Task: estimate the r2SCANh result for Ge7OsSi8S32 (space group P-4).
Answer: V/N 23.2 A^3/atom